When the reaction O-H* + WF6 → O-WF5* + HF (first ligand exchange) on tetragonal α-cristobalite SiO2(101), 2.4 OSiMe3 nm⁻² plus 2.4 OH nm⁻² (calculated in a cell of 1.63 square nanometers) is calculated with HSE06-D3(BJ)//r²SCAN+rVV10 with a ωB97M-V cluster correction (remark: not checked against measurements), the pre-reaction adsorption energy (negative = energetically favorable) is -0.36 eV, the ΔE_rxn (separated reactants → separated products) is 0.00 eV, the pre-desorption reaction energy E_rxn (vs. separated reactants) is -0.42 eV and the E_des of the gas-phase product is 0.41 eV.